First-principles data

wurtzite GaN with Be on 12.5% of the cation sites and compensating vacancies on 4.17% of the N sites (stress-free, one quasi-random Ga42Be6N46 cell, uniform polarization reversal through the layered hexagonal structure) was studied in DFT-LDA (remark: not checked against measurements), where its barrier height for polarization switching equals 444.4 meV per formula unit, its energy difference between the reversed and initial states at fixed dopant positions equals 26.7 meV per formula unit and its spontaneous polarisation along c, taken as half the switched charge equals 131.5 μC/cm2.
orthorhombic Pca2₁ Hf₀.₅Zr₀.₅O₂ ((111) film at -1% biaxial strain, one quasi-random Hf16Zr16O64 cell, uniform polarization reversal with the polar and spacer layers swapping roles) was studied in HSE06 on r²SCAN+rVV10 geometries (remark: not checked against measurements), where its barrier height for polarization switching equals 55.0 meV per formula unit.
polar orthorhombic (Pca21) Hf0.5Zr0.5O2 with La on 6.25% of the cation sites and compensating vacancies on 1.56% of the O sites ((001) film at +2% biaxial strain, one quasi-random Hf15Zr15La2O63 cell, lowest unconstrained path found for polarization reversal in 32 formula units) was studied in DFT-LDA (remark: not checked against measurements), where its barrier height for polarization switching equals 33.3 meV per formula unit.
the polar Pca2₁ phase of ZrO₂ with 6.25 cat.% Ti ((111) film at +1% biaxial strain, one quasi-random Zr30Ti2O64 cell, uniform polarization reversal with oxygen crossing the cation planes, through Pbcm) was studied in HSE06 on r²SCAN+rVV10 geometries (remark: not checked against measurements), where its barrier height for polarization switching equals 167.2 meV per formula unit.
wurtzite-phase ZnO ((0001) film at -1% biaxial strain, uniform polarization reversal through the layered hexagonal structure) was studied in r²SCAN+rVV10 (remark: not checked against measurements), where its barrier height for polarization switching equals 313.3 meV per formula unit.
Within DFT (r2SCAN), wurtzite AlN co-doped with Sr (4.17% of cation sites) and Sn (4.17% of cation sites) (stress-free, one quasi-random Al44Sr2Sn2N48 cell, lowest unconstrained path found for polarization reversal in 48 formula units) (remark: not checked against measurements) is found to have a barrier height for polarization switching of 80.5 meV per formula unit.
wurtzite GaN co-doped with Ca (16.7% of cation sites) and Ta (8.33% of cation sites) (stress-free, one quasi-random Ga36Ca8Ta4N48 cell, uniform polarization reversal through the layered hexagonal structure) was studied in r²SCAN+rVV10 (remark: not checked against measurements), where its barrier height for polarization switching equals 321.7 meV per formula unit, its energy difference between the reversed and initial states at fixed dopant positions equals 16.4 meV per formula unit and its spontaneous polarisation along c, taken as half the switched charge equals 122.9 μC/cm2.
Within DFT (r2SCAN), Pca2₁ Hf₀.₅Zr₀.₅O₂ with Y on 12.5% and Nb on 12.5% of the cation sites (stress-free, one quasi-random Hf12Zr12Y4Nb4O64 cell, uniform polarization reversal through the tetragonal structure) (remark: not checked against measurements) is found to have a barrier height for polarization switching of 31.1 meV per formula unit, an energy difference between the reversed and initial states at fixed dopant positions of -4.1 meV per formula unit and a spontaneous polarisation along c, taken as half the switched charge of 50.2 μC/cm2.
wurtzite GaN with 25% La on the cation sublattice (stress-free, one quasi-random Ga36La12N48 cell, uniform polarization reversal through the layered hexagonal structure) was studied in DFT-LDA (remark: not checked against measurements), where its barrier height for polarization switching equals 364.5 meV per formula unit, its energy difference between the reversed and initial states at fixed dopant positions equals 14.7 meV per formula unit and its spontaneous polarisation along c, taken as half the switched charge equals 115.7 μC/cm2.
Within DFT (PBEsol), wurtzite AlN with 16.7% B on the cation sublattice ((0001) film at 0% biaxial strain, one quasi-random Al40B8N48 cell, lowest unconstrained path found for polarization reversal in 48 formula units) (remark: not checked against measurements) is found to have a barrier height for polarization switching of 79.5 meV per formula unit.
Within DFT (r2SCAN), Pca2_1 ZrO₂:(Y,Sc) with 6.25% Y and 6.25% Sc on the cation sublattice and 3.12% charge-compensating V_O on the O sublattice (stress-free, one quasi-random Zr28Y2Sc2O62 cell, uniform polarization reversal with oxygen crossing the cation planes, through Pbcm) (remark: not checked against measurements; a more distorted form of the stress-free polar phase is lower) is found to have a barrier height for polarization switching of 151.8 meV per formula unit, an energy difference between the reversed and initial states at fixed dopant positions of -1.4 meV per formula unit and a spontaneous polarisation along c, taken as half the switched charge of 71.0 μC/cm2.
Within r²SCAN+rVV10, cation-deficient wurtzite GaN with 4.17% of cation sites vacant to compensate Zr on 12.5% of cation sites (stress-free, one quasi-random Ga40Zr6N48 cell, lowest unconstrained path found for polarization reversal in 48 formula units) (remark: not checked against measurements) is found to have a barrier height for polarization switching of 86.9 meV per formula unit.
Within r²SCAN+rVV10, antimony-doped ZrO₂ in the polar Pca2_1 phase, Sb on 12.5% of cation sites with compensating V_O on 3.12% of O sites (stress-free, one quasi-random Zr28Sb4O62 cell, uniform polarization reversal through the tetragonal structure) (remark: not checked against measurements; probably an upper bound) is found to have a barrier height for polarization switching of 33.3 meV per formula unit.
wurtzite-phase GaN ((0001) film at 0% biaxial strain, lowest unconstrained path found for polarization reversal in 48 formula units) was studied in r²SCAN+rVV10 (remark: not checked against measurements), where its barrier height for polarization switching equals 128.0 meV per formula unit.
Within HSE06 on r²SCAN+rVV10 geometries, barium-doped HfO₂ in the polar Pca2_1 phase, Ba on 3.12% of cation sites with compensating V_O on 1.56% of O sites ((111) film at -1% biaxial strain, one quasi-random Hf31BaO63 cell, lowest unconstrained path found for polarization reversal in 32 formula units) (remark: not checked against measurements) is found to have a barrier height for polarization switching of 37.2 meV per formula unit.
Within r²SCAN+rVV10, calcium-doped ZrO₂ in the polar Pca2_1 phase, Ca on 3.12% of cation sites with compensating V_O on 1.56% of O sites ((001) film at 0% biaxial strain, one quasi-random Zr31CaO63 cell, lowest unconstrained path found for polarization reversal in 32 formula units) (remark: not checked against measurements) is found to have a barrier height for polarization switching of 28.0 meV per formula unit.
calcium-doped Hf₀.₅Zr₀.₅O₂ in the polar Pca2_1 phase, Ca on 3.12% of cation sites with compensating V_O on 1.56% of O sites ((001) film at -1% biaxial strain, one quasi-random Zr16Hf15CaO63 cell, uniform polarization reversal with the polar and spacer layers swapping roles) was studied in DFT (r2SCAN) (remark: not checked against measurements), where its barrier height for polarization switching equals 56.7 meV per formula unit, its energy difference between the reversed and initial states at fixed dopant positions equals 19.6 meV per formula unit and its spontaneous polarisation along c, taken as half the switched charge equals 50.8 μC/cm2.
wurtzite GaN with Gd on 8.33% of the cation sites ((0001) film at -3% biaxial strain, one quasi-random Ga44Gd4N48 cell, lowest unconstrained path found for polarization reversal in 48 formula units) was studied in DFT-LDA (remark: not checked against measurements), where its barrier height for polarization switching equals 108.8 meV per formula unit.
Pca2₁ ZrO₂ with Gd on 3.12% and Ta on 3.12% of the cation sites (stress-free, one quasi-random Zr30GdTaO64 cell, lowest unconstrained path found for polarization reversal in 32 formula units) was studied in DFT (PBEsol) (remark: not checked against measurements), where its barrier height for polarization switching equals 32.4 meV per formula unit.
Within DFT (r2SCAN), wurtzite Al0.75Sc0.25N with La on 16.7% of the cation sites ((0001) film at -2% biaxial strain, one quasi-random Al28Sc12La8N48 cell, uniform polarization reversal through the layered hexagonal structure) (remark: not checked against measurements) is found to have a barrier height for polarization switching of 377.8 meV per formula unit, an energy difference between the reversed and initial states at fixed dopant positions of -7.7 meV per formula unit and a spontaneous polarisation along c, taken as half the switched charge of 114.4 μC/cm2.
wurtzite AlN with 33.3% Sc on the cation sublattice ((0001) film at +3% biaxial strain, one quasi-random Al32Sc16N48 cell, lowest unconstrained path found for polarization reversal in 48 formula units) was studied in DFT-LDA (remark: not checked against measurements), where its barrier height for polarization switching equals 24.3 meV per formula unit.
wurtzite AlN co-doped with Zn (6.25% of cation sites) and W (2.08% of cation sites) (stress-free, one quasi-random Al44Zn3WN48 cell, lowest unconstrained path found for polarization reversal in 48 formula units) was studied in DFT-LDA (remark: not checked against measurements), where its barrier height for polarization switching equals 80.0 meV per formula unit.
the polar Pca2₁ phase of HfO₂ with 6.25 cat.% Ce ((111) film at +3% biaxial strain, one quasi-random Hf30Ce2O64 cell, uniform polarization reversal through the tetragonal structure) was studied in DFT-LDA (remark: not checked against measurements; the tetragonal structure is distorted), where its barrier height for polarization switching equals 33.2 meV per formula unit, its energy difference between the reversed and initial states at fixed dopant positions equals -6.3 meV per formula unit and its spontaneous polarisation along c, taken as half the switched charge equals 45.6 μC/cm2.
Within DFT-LDA, wurtzite GaN with Lu on 16.7% of the cation sites ((0001) film at +2% biaxial strain, one quasi-random Ga40Lu8N48 cell, uniform polarization reversal through the layered hexagonal structure) (remark: not checked against measurements) is found to have a barrier height for polarization switching of 352.1 meV per formula unit, an energy difference between the reversed and initial states at fixed dopant positions of 0.7 meV per formula unit and a spontaneous polarisation along c, taken as half the switched charge of 116.4 μC/cm2.
Within HSE06 on r²SCAN+rVV10 geometries, polar orthorhombic (Pca21) Hf0.5Zr0.5O2 with Mg on 3.12% of the cation sites and compensating vacancies on 1.56% of the O sites ((111) film at +3% biaxial strain, one quasi-random Zr16Hf15MgO63 cell, uniform polarization reversal with the polar and spacer layers swapping roles) (remark: not checked against measurements; may be too low, as this method's own top may lie elsewhere; another path to the same state is lower) is found to have a barrier height for polarization switching of 15.8 meV per formula unit.
wurtzite GaN with 25% Sc on the cation sublattice ((0001) film at -1% biaxial strain, one quasi-random Ga36Sc12N48 cell, uniform polarization reversal through the layered hexagonal structure) was studied in r²SCAN+rVV10 (remark: not checked against measurements), where its barrier height for polarization switching equals 444.5 meV per formula unit and its energy difference between the reversed and initial states at fixed dopant positions equals 2.0 meV per formula unit.
Within DFT (r2SCAN), polar orthorhombic (Pca21) Hf0.5Zr0.5O2 with Ce on 6.25% of the cation sites ((111) film at +3% biaxial strain, one quasi-random Hf15Zr15Ce2O64 cell, uniform polarization reversal with the polar and spacer layers swapping roles) (remark: not checked against measurements) is found to have a barrier height for polarization switching of 26.6 meV per formula unit, an energy difference between the reversed and initial states at fixed dopant positions of -0.6 meV per formula unit and a spontaneous polarisation along c, taken as half the switched charge of 36.2 μC/cm2.
Within DFT-LDA, 75% Zr-substituted polar orthorhombic HfO₂ (Pca21) with layer-by-layer dopant filling of adjacent cation planes normal to b (stress-free, Zr24Hf8O64 cell, uniform polarization reversal through the tetragonal structure) (remark: not checked against measurements) is found to have a barrier height for polarization switching of 47.8 meV per formula unit, an energy difference between the reversed and initial states at fixed dopant positions of -0.1 meV per formula unit and a spontaneous polarisation along c, taken as half the switched charge of 56.6 μC/cm2.
Within DFT (r2SCAN), polar orthorhombic (Pca21) HfO2 with Se on 6.25% of the anion sites (stress-free, Hf32O60Se4 cell, uniform polarization reversal with oxygen crossing the cation planes, through Pbcm) (remark: not checked against measurements) is found to have a barrier height for polarization switching of 80.6 meV per formula unit, an energy difference between the reversed and initial states at fixed dopant positions of 0.1 meV per formula unit and a spontaneous polarisation along c, taken as half the switched charge of 51.5 μC/cm2.
wurtzite AlN with 50% Sc on the cation sublattice ((0001) film at -1% biaxial strain, one quasi-random Al24Sc24N48 cell, uniform polarization reversal through the layered hexagonal structure) was studied in r²SCAN+rVV10 (remark: not checked against measurements), where its barrier height for polarization switching equals 123.6 meV per formula unit and its energy difference between the reversed and initial states at fixed dopant positions equals 2.4 meV per formula unit.
wurtzite AlN with 4.17% B on the cation sublattice ((0001) film at -1% biaxial strain, one quasi-random Al46B2N48 cell, lowest unconstrained path found for polarization reversal in 48 formula units) was studied in HSE06 on r²SCAN+rVV10 geometries (remark: not checked against measurements), where its barrier height for polarization switching equals 88.2 meV per formula unit.
strontium-doped HfO₂ in the polar Pca2_1 phase, Sr on 3.12% of cation sites with compensating V_O on 1.56% of O sites ((001) film at 0% biaxial strain, one quasi-random Hf31SrO63 cell, uniform polarization reversal through the tetragonal structure) was studied in r²SCAN+rVV10 (remark: not checked against measurements; the tetragonal structure is distorted), where its barrier height for polarization switching equals 76.5 meV per formula unit, its energy difference between the reversed and initial states at fixed dopant positions equals 30.4 meV per formula unit and its spontaneous polarisation along c, taken as half the switched charge equals 49.3 μC/cm2.